First-principles data

* amorphous Ga-Zn oxide (Ga:Zn = 1:1), O atom (bonded to 2 Ga and 1 Zn; 3.27 Å from the defect) at an O vacancy holding two H (charge 0; as two H on metals; the missing O was bonded to 2 Ga and 1 Zn; nearest metals Ga at 1.8 Å, Zn at 1.9 Å, Ga at 2.2 Å, Zn at 3.2 Å and Ga at 3.2 Å): r2SCAN (remark: such values missed their lab check; a learned potential made the glass) ¹⁷O C_Q 4.90 MHz, η (EFG) 0.41